DFT-r2SCAN predicts that Co2AuAl3 (P4/mmm) has a Vzz at the Au nucleus of -8.94 ×10²¹ V/m² and an Au-site field-gradient asymmetry parameter of 0.00. DFT-r2SCAN gives La3Pt2AuIn3 (P-62m) a Vzz at the Au nucleus of 7.22 ×10²¹ V/m², an Au-site field-gradient asymmetry parameter of 0.00, a modulus of the gold nuclear quadrupole coupling e²Qq/h of 95.5 MHz and a highest pure quadrupole resonance frequency of gold of 47.8 MHz. DFT-r2SCAN gives Pd8AuSb2 (Cm) a Vzz at the Au nucleus of 10.2 ×10²¹ V/m², an Au-site field-gradient asymmetry parameter of 0.39, a modulus of the gold nuclear quadrupole coupling e²Qq/h of 134 MHz and a highest pure quadrupole resonance frequency of gold of 68.9 MHz. DFT-r2SCAN gives Na2IrH2F8 (C2/m) a Vzz at the Ir nucleus of -35.8 ×10²¹ V/m² and an Ir-site field-gradient asymmetry parameter of 0.00.